tetragonal SrPtGa₃ [I4mm, No. 107] by DFT-PBEsol → elastic constant C33 133.6 GPa, elastic constant C44 35.44 GPa, Poisson's ratio (Hill average) 0.318, longitudinal speed of sound in a polycrystal 3.858 km/s, transverse speed of sound in a polycrystal 1.992 km/s, elastic Debye temperature 244.4 K
tetragonal Tl₂CdGeSe₄ [I4̄2m, No. 121] by DFT-PBEsol → elastic constant C33 74.73 GPa, elastic constant C44 10.00 GPa, Poisson's ratio (Hill average) 0.322, longitudinal speed of sound in a polycrystal 2.548 km/s, transverse speed of sound in a polycrystal 1.305 km/s, elastic Debye temperature 146.4 K
Ta2CuPtPd12 [I4/mmm] by DFT-PBEsol → elastic constant C33 289.7 GPa, elastic constant C44 121.4 GPa, highest zone-centre vibration of the computed cell 222.3 cm⁻¹, Poisson's ratio (Hill average) 0.336, longitudinal speed of sound in a polycrystal 4.935 km/s, transverse speed of sound in a polycrystal 2.455 km/s
LaNiRhSn2 [P4/nmm] by DFT-PBEsol → elastic constant C33 154.7 GPa, elastic constant C44 50.06 GPa, Poisson's ratio (Hill average) 0.321, longitudinal speed of sound in a polycrystal 4.481 km/s, transverse speed of sound in a polycrystal 2.300 km/s, elastic Debye temperature 281.0 K
Zr3In2Ga [P4/mmm] by DFT-r2SCAN → elastic constant C33 160.9 GPa, elastic constant C44 83.59 GPa, Poisson's ratio (Hill average) 0.276, longitudinal speed of sound in a polycrystal 4.824 km/s, transverse speed of sound in a polycrystal 2.683 km/s, elastic Debye temperature 323.2 K
tetragonal NbIr₂Rh [P4/mmm, No. 123] by optB88-vdW → elastic constant C33 469.6 GPa, elastic constant C44 217.4 GPa, Poisson's ratio (Hill average) 0.246
trigonal magnesium orthogermanate [P3̄m1, No. 164] by DFT-PBEsol → elastic constant C33 321.7 GPa, elastic constant C44 62.86 GPa, highest zone-centre vibration of the computed cell 776.5 cm⁻¹, Poisson's ratio (Hill average) 0.266, longitudinal speed of sound in a polycrystal 7.035 km/s, transverse speed of sound in a polycrystal 3.973 km/s [experiment: Mg2GeO4 (olivine structure, Pnma): longitudinal speed of sound = 7.4 km/s (polycrystal, bulk density 4.028 g/cm3), transverse speed of sound = 4.22 km/s (polycrystal, bulk density 3.97 g/cm3)]
Sc4CSe3 [I4/mmm] by DFT-r2SCAN → elastic constant C33 158.9 GPa, elastic constant C44 49.04 GPa, Poisson's ratio (Hill average) 0.227, longitudinal speed of sound in a polycrystal 6.041 km/s, transverse speed of sound in a polycrystal 3.592 km/s, elastic Debye temperature 445.5 K
tetragonal V₃Rh₂Pt [P4/mmm, No. 123] by DFT-PBEsol → elastic constant C33 426.8 GPa, elastic constant C44 147.5 GPa, Poisson's ratio (Hill average) 0.296, longitudinal speed of sound in a polycrystal 6.108 km/s, transverse speed of sound in a polycrystal 3.287 km/s, elastic Debye temperature 460.1 K
hexagonal CaC₆ [P6₃/mmc, No. 194] by HSEsol → elastic constant C33 126.4 GPa, elastic constant C44 18.91 GPa, Poisson's ratio (Hill average) 0.237
trigonal Pb₃P₂Se₆ [P3̄, No. 147] by DFT-PBEsol → elastic constant C33 60.47 GPa, elastic constant C44 16.84 GPa, highest zone-centre vibration of the computed cell 366.2 cm⁻¹, Poisson's ratio (Hill average) 0.367, longitudinal speed of sound in a polycrystal 2.859 km/s, transverse speed of sound in a polycrystal 1.309 km/s
tetragonal PdNi₂Si₂ [P4/mbm, No. 127] by DFT-HSE06 → elastic constant C33 246.3 GPa, elastic constant C44 72.26 GPa, Poisson's ratio (Hill average) 0.327, longitudinal speed of sound in a polycrystal 6.266 km/s, transverse speed of sound in a polycrystal 3.174 km/s, elastic Debye temperature 464.5 K
rhombohedral Ca₃Pd₂Ag₇ [R3̄m, No. 166] by DFT-PBEsol → elastic constant C33 136.1 GPa, elastic constant C44 26.97 GPa, Poisson's ratio (Hill average) 0.335
tetragonal IrNiSn₄ [P4/mmm, No. 123] by DFT-PBEsol → elastic constant C33 173.5 GPa, elastic constant C44 37.70 GPa, Poisson's ratio (Hill average) 0.341, longitudinal speed of sound in a polycrystal 4.089 km/s, transverse speed of sound in a polycrystal 2.007 km/s, elastic Debye temperature 245.2 K
trigonal CoAu₃Al₆ [P3m1, No. 156] by DFT-PBEsol → elastic constant C33 238.5 GPa, elastic constant C44 59.73 GPa, Poisson's ratio (Hill average) 0.311, longitudinal speed of sound in a polycrystal 4.916 km/s, transverse speed of sound in a polycrystal 2.574 km/s, elastic Debye temperature 338.8 K
tetragonal lithium metathioborate [I4̄2d, No. 122] by DFT-PBEsol → elastic constant C33 83.31 GPa, elastic constant C44 58.07 GPa, highest zone-centre vibration of the computed cell 693.5 cm⁻¹, Poisson's ratio (Hill average) 0.280, longitudinal speed of sound in a polycrystal 7.229 km/s, transverse speed of sound in a polycrystal 3.993 km/s
TaSe2 [R-3m] by r²SCAN+D3(BJ) → elastic constant C33 50.74 GPa, elastic constant C44 8.18 GPa, Poisson's ratio (Hill average) 0.256
tetragonal NbVB [I4/mmm, No. 139] by DFT-PBEsol → elastic constant C33 541.0 GPa, elastic constant C44 149.8 GPa, Poisson's ratio (Hill average) 0.269, longitudinal speed of sound in a polycrystal 7.710 km/s, transverse speed of sound in a polycrystal 4.333 km/s, elastic Debye temperature 630.6 K
trigonal NaLiZnTe₂ [P3m1, No. 156] by DFT-HSE06 → elastic constant C33 39.34 GPa, elastic constant C44 9.59 GPa, Poisson's ratio (Hill average) 0.277, longitudinal speed of sound in a polycrystal 3.197 km/s, transverse speed of sound in a polycrystal 1.776 km/s, elastic Debye temperature 197.6 K
rhombohedral Na₂TeI₆ [R3̄, No. 148] by PBEsol+D3 → elastic constant C33 26.36 GPa, elastic constant C44 11.24 GPa, highest zone-centre vibration of the computed cell 175.6 cm⁻¹, Poisson's ratio (Hill average) 0.289
tetragonal GaSn₂Bi [I4̄2d, No. 122] by DFT-r2SCAN → elastic constant C33 63.00 GPa, elastic constant C44 26.72 GPa, Poisson's ratio (Hill average) 0.282, longitudinal speed of sound in a polycrystal 3.331 km/s, transverse speed of sound in a polycrystal 1.837 km/s, elastic Debye temperature 188.4 K
CaCu2As2 [P4/nmm] by DFT-PBEsol → elastic constant C33 146.5 GPa, elastic constant C44 44.21 GPa, Poisson's ratio (Hill average) 0.330, longitudinal speed of sound in a polycrystal 4.742 km/s, transverse speed of sound in a polycrystal 2.391 km/s, elastic Debye temperature 309.3 K
trigonal Cd₂HgSeTe₂ [P3m1, No. 156] by DFT-PBEsol → elastic constant C33 71.12 GPa, elastic constant C44 12.18 GPa, Poisson's ratio (Hill average) 0.357
tetragonal LaYCd₆ [P4/mmm, No. 123] by DFT-PBEsol → elastic constant C33 83.09 GPa, elastic constant C44 35.23 GPa, Poisson's ratio (Hill average) 0.331, longitudinal speed of sound in a polycrystal 3.465 km/s, transverse speed of sound in a polycrystal 1.742 km/s, elastic Debye temperature 204.6 K